Simulation summary

Pb2TiCrO6 [P4/mmm, no. 123]
functional: PBE+U
net magnetization: 0.21 μ_B/atom

TaCo [Pm-3m, no. 221]
functional: DFT-PBEsol
net magnetization: 0.00 μ_B/atom